- ordered Sn0.25Si0.75 (P-3m1, no. 164), at the lattice parameters of GeSi3: DFT (r2SCAN) lowest zone-center optical phonon frequency (negative if imaginary) 39.01 cm⁻¹